Within SevenNet-l3i5 (machine-learned potential), RuNi5Cu2 (Immm) is found to have a bulk modulus K of 207 GPa.